compound & space group & method & result \\
\hline
monoclinic B$_{4}$NP$_{3}$ & Cm, #8 & LDA & mean nearest-neighbour (NN) distance of nitrogen for a coordination number of 4 1.709 Å; mean nearest-neighbour (NN) distance of phosphorus for a coordination number of 4 1.915 Å \\
monoclinic As$_{3}$Ga$_{6}$N$_{2}$Sb & Cm, #8 & PBE & mean nearest-neighbour (NN) distance of nitrogen for a coordination number of 4 2.137 Å \\
monoclinic AlAsGa$_{3}$N$_{3}$ & Pm, #6 & PBEsol & mean nearest-neighbour (NN) distance of nitrogen for a coordination number of 4 1.996 Å; mean nearest-neighbour (NN) distance of arsenic for a coordination number of 4 2.328 Å \\
monoclinic AsGa$_{4}$In$_{2}$N$_{5}$ & Cm, #8 & PBE & mean nearest-neighbour (NN) distance of nitrogen for a coordination number of 4 2.092 Å; mean nearest-neighbour (NN) distance of arsenic for a coordination number of 4 2.380 Å \\